{"formula": "polar orthorhombic (Pca21) ZrO2 with Sb on 18.8% of the cation sites and compensating vacancies on 4.69% of the O sites", "case": "stress-free, one quasi-random Zr26Sb6O61 cell, single domain, axis 1 the long one and 3 along the polarization as counted from fluorite", "xc": "DFT (LDA)", "remark": "not checked against measurements", "piezoelectric constant e33 [C/m²]": -1.05, "piezoelectric constant e31 [C/m²]": -1.11, "piezoelectric constant e32 [C/m²]": -1.27, "piezoelectric constant e15 [C/m²]": -0.26, "piezoelectric constant e24 [C/m²]": 0.53}
{"formula": "rutile cell of 8 TiO₂ formula units with substitution of 1 Sc for Ti and 1 Cl for O", "case": "lowest-energy configuration found, relaxed to zero stress, space group Cm, parent rutile axes with a ≤ b", "xc": "DFT (LDA)", "remark": "not checked against measurements", "lattice constant a [Å]": 4.648, "lattice constant b [Å]": 4.656, "lattice constant c [Å]": 2.993, "volume per formula unit [Å³]": 32.33, "largest deviation of a cell angle from 90° [degrees]": 3.4}
{"formula": "HF/SiO₂(0001) (α-quartz, 7.0 molecules nm⁻² adsorbed on the clean siloxane-bridged surface)", "case": "A = 1.44 nm² per surface cell", "xc": "rev-vdW-DF2//r2SCAN+rVV10", "remark": "a rebuilt layer, which a real surface needn't reach", "shift of the vacuum level from the unmodified surface (against the potential deep in the slab) [eV]": -0.37}
{"formula": "Ge", "sg": "Fd-3m, no. 227", "case": "undissociated 60° dislocation, Burgers vector 1/2⟨110⟩, line along ⟨110⟩, glide plane (111), core structure: glide set, with a 5/7 ring and a single period, dipole array with cores 20 Å apart", "xc": "DFT (r2SCAN)", "remark": "not checked against measurements; the cell has little or no gap, so it may not be converged", "line energy (core and elastic parts) [eV/Å]": 1.014}
{"formula": "bare CoSi2(111), ending in a Si-Co-Si trilayer", "case": "C atom (bonded to H, 2 C and Pt, and to Si of the surface) of intact adsorbed Pt(MeCp)Me3, coverage 0.91 per nm²", "xc": "r2SCAN ΔSCF on r2SCAN+rVV10 geometries", "remark": "not checked against measurements", "core-level C 1s binding-energy shift (relative to C bonded to H, 2 C and Pt in gaseous Pt(MeCp)Me3, 1.41, 1.43 and 2.33 Å from its heavy neighbours, after adding the adsorbate-free surface's work function) [eV]": -0.15, "initial-state part of the C 1s shift (relative to C bonded to H, 2 C and Pt in gaseous Pt(MeCp)Me3, 1.41, 1.43 and 2.33 Å from its heavy neighbours, after adding the adsorbate-free surface's work function) [eV]": 1.83, "final-state (screening) part of the C 1s shift (relative to C bonded to H, 2 C and Pt in gaseous Pt(MeCp)Me3, 1.41, 1.43 and 2.33 Å from its heavy neighbours, after adding the adsorbate-free surface's work function) [eV]": -1.98}
{"formula": "bare C54-TiSi2(001)", "case": "reaction Ru(dmpd)2 → C14H21Ru* + H* (by C-H scission; Ru(dmpd)2 = bis(2,4-dimethylpentadienyl)ruthenium), 1.57 nm² cell, gas at 10 Pa", "xc": "transition-state theory on rev-vdW-DF2//r2SCAN+rVV10", "remark": "this method missed its lab check on sticking probabilities; a higher saddle may lie on the way; other bonds change too; the slab has a lower form", "log10 of the reverse rate constant in s⁻¹ (250 °C)": 8.4, "log10 of the reaction probability per collision (250 °C)": 0.0}
{"formula": "gas-phase ion-pair formation e⁻ + MoCpH(CO)3 → MoH(CO)3⁺ + Cp⁻ + e⁻", "xc": "B2GP-PLYP-D3(BJ)//ωB97X-D3(BJ)", "remark": "not checked against measurements", "thermochemical threshold energy at 0 K [eV]": 10.75}
{"formula": "substrate-free alpha-Al₂O₃ film (R-3c corundum) with (11-20) orientation and 6 layers of cations", "case": "Miller indices referred to a 4.8 × 4.8 × 13.0 Å cell, 1 NH₃ adsorbed per 36 Å² surface cell on each side", "xc": "LDA on r2SCAN+rVV10 geometries", "remark": "not checked against measurements", "surface energy (mean of both faces, relative to the crystal and free NH3 at 0 K) [J/m²]": 1.3, "energy relative to the bulk α (corundum, R-3c) phase and free NH3 at 0 K [meV per cation]": 248.1, "energy change from the bare film (per NH3 taken up, negative if favorable) [eV]": -2.356}
{"formula": "indium zinc oxide (amorphous, 2 In per 1 Zn)", "case": "O atom (of those within 4 Å) whose 1s level changes most at interstitial H (charge -1)", "xc": "HSE06 on r2SCAN geometries", "remark": "such values missed their lab check; a learned potential made the glass; some sites aren't minima in HSE06; most sites probably have a lower form", "size of the quadrupole coupling C_Q of ¹⁷O (mean over 8 sites) [MHz]": 3.69, "size of the quadrupole coupling C_Q of ¹⁷O (lowest of 8 sites) [MHz]": 1.44, "size of the quadrupole coupling C_Q of ¹⁷O (highest of 8 sites) [MHz]": 5.53, "scatter (1σ) of the size of the quadrupole coupling C_Q of ¹⁷O (over 8 sites) [MHz]": 1.50}
{"formula": "gas-phase reaction SiCl(CH3)3 + SiH3OH → Si(CH3)3(OSiH3) + HCl", "case": "second reactant: a molecular model of a lone silanol, in its smallest model; surface modeled: silica", "xc": "ωB97X-D3(BJ)", "activation entropy at 298 K and 1 bar (from separated reactants, singlet path) [J/(mol K)]": -172.6, "zero-point contribution to the activation enthalpy (from separated reactants, singlet path) [kJ/mol]": 7.0}
{"formula": "Mo single atom + V_S(top) + V_S(bottom), nearest pair, in free-standing 1T-TiS₂ monolayer", "xc": "rev-vdW-DF2 on r2SCAN+rVV10 geometries", "remark": "the same calculation in r2SCAN+rVV10 missed its lab check; the empty opening is metastable", "energy relative to the free atom (at the transition state for passing through) [eV]": -3.42, "energy relative to an adatom on the pristine sheet (at the transition state for passing through) [eV]": 1.59}
{"formula": "LaNiIn", "sg": "P-62m", "case": "r2SCAN structure", "xc": "LAK", "product ρλ of resistivity and mean free path (constant mean free path, along a) [×10⁻¹⁶ Ω m²]": 23.1, "product ρλ of resistivity and mean free path (constant mean free path, along c) [×10⁻¹⁶ Ω m²]": 10.8, "product ρλ of resistivity and mean free path (constant mean free path, from the conductivity's mean over directions) [×10⁻¹⁶ Ω m²]": 16.7}
{"formula": "vacancy of Se beside a vacancy of Se across the layer in free-standing monolayer SnSe (puckered)", "xc": "dielectric-dependent range-separated hybrid r2SCAN", "remark": "one charge is never the lowest in HSE06 (negative U); such values missed their lab check", "transition level above valence band (+1/0) [eV]": 0.57, "transition level below conduction band (+1/0) [eV]": 1.62, "transition level relative to the vacuum level (+1/0) [eV]": -4.51}
{"formula": "alpha-TiBr₃", "xc": "rev-vdW-DF2", "remark": "has imaginary modes; open d shells are described poorly without a U; on a k-mesh that can miss the band edges", "calculated band gap [eV]": 0.0}
{"formula": "initially bare Si(100), with buckled dimers (p(2×2)), after adding 10.2 Cl per nm²", "case": "one impact of a neutral 25 eV Ar atom, incident along the normal, aimed at a point 0.1 Å from the highest atom, which is Cl, on a line that passes 0.10 Å from Cl 1.0 Å above the top and 1.68 Å from Si at the top, slab at 0 K, depths below the host's highest atom, negative above it", "xc": "r2SCAN molecular dynamics", "remark": "one trajectory, not a mean", "gain in potential energy (at 463 fs) [eV]": 12.47, "gain in potential energy (at 505 fs) [eV]": 11.82}
{"formula": "amorphous InGaZnO4 of low density (5.53 g/cm³)", "case": "O atom (bonded to 1 In and 3 Zn; 3.07 Å from the defect) at an O vacancy holding two H (charge 0; as two H on metals; the missing O was bonded to 2 In and 1 Zn; nearest metals In at 2.0 Å, Zn at 2.1 Å, In at 2.1 Å, Zn at 3.6 Å and Zn at 3.6 Å)", "xc": "DFT (r2SCAN)", "remark": "such values missed their lab check; a learned potential made the glass; the sign means little, as η is near 1", "quadrupole coupling C_Q of ¹⁷O [MHz]": -3.09, "field-gradient asymmetry η": 0.91}